## Cs2GeP2 [Ibam]
r2SCAN+rVV10 results
band center ε_3p − E_VBM of occupied P states: -1.93 eV

## USm2K2Se6 [C2/m]
r2SCAN+rVV10 results
average QTAIM atomic volume of K: 22.2 Å^3
average QTAIM atomic volume of Sm: 18.7 Å^3
average QTAIM atomic volume of U: 20.8 Å^3
average QTAIM atomic volume of Se: 40.1 Å^3

## ordered PbTe0.5Se0.5 [R-3m]
r2SCAN+rVV10 results
Pb 6s electron count per atom (filled states): 1.9
band center ε_6s − E_VBM of occupied Pb states: -7.59 eV
Pb 6p electron count per atom (filled states): 1.7
Te 5s electron count per atom (filled states): 1.8
band center ε_5s − E_VBM of occupied Te states: -10.76 eV
Te 5p electron count per atom (filled states): 4.4

## La2PdSn3 [Pmm2]
r2SCAN meta-GGA results
average Bader charge of La: 1.50 e
average Bader charge of Pd: -1.00 e
average Bader charge of Sn: -0.67 e

## In2Pd5Mn [Fmmm]
r2SCAN meta-GGA results
In 5p electron count per atom (filled states): 2.1
occupied In 5p band center relative to the Fermi level: -3.94 eV

## PmSI [R-3m]
r2SCAN+rVV10 results
mean atomic volume: 33.2 Å³ per atom

## ordered KMgAs0.5P0.5 [P4mm]
r2SCAN+rVV10 results
hole effective mass in the ab plane: 0.58 m0
effective mass of holes in the c direction: 14 m0

## Co5Si [Pmmn]
r2SCAN meta-GGA results
d ln μ/d ln V of the magnetic moment μ: 0.48
bulk modulus: 190 GPa

## C12H18O4 [Cc]
r2SCAN+rVV10 results
formation energy per atom: -0.27 eV atom⁻¹

## Bi2LaO6 [P-31m]
r2SCAN meta-GGA results
EFG tensor eigenvalue V_zz for La: -1.72 ×10²¹ V/m²
La quadrupolar asymmetry parameter η_Q: 0.00
abs(C_Q) for La: 8.57 MHz
highest ν_NQR(La): 1.84 MHz
EFG tensor eigenvalue V_zz for Bi: 12.8 ×10²¹ V/m²
Bi quadrupolar asymmetry parameter η_Q: 0.00

## Ga2Hg3I2 [P2/m]
r2SCAN+rVV10 results
interband imaginary permittivity ε″ at 3 eV: 9.8
interband imaginary permittivity ε″ at 5 eV: 7.2

## Sn2CdSrCl8 [P-1]
r2SCAN+rVV10 results
calculated minimum direct band gap with spin-orbit coupling: 3.21 eV

## SrAsO3 [Cm]
r2SCAN+SOC results
spin-orbit-induced spin splitting in the valence band: 1 meV
magnitude of the conduction-band spin splitting: 33 meV

## NaFrSO4 [P21/m]
r2SCAN meta-GGA results
mean atomic volume: 18.0 Å³ per atom

## Pb2Cs2Cl5F [Amm2]
r2SCAN shifted to the HSE06 gap+SOC results
long-wavelength limit of the optical refractive index n_∞: 1.95
clamped-ion dielectric permittivity ε(∞): 3.79
real part of the complex refractive index at 589 nm: 2.11
long-wavelength Δn: 0.174
Δn(589 nm): 0.287
direct absorption edge (α = 1 μm⁻¹): 2.24 eV

## SrLaMnWO6 [I-4]
r2SCAN+U results
hole effective mass in the ab plane: 2.9 m0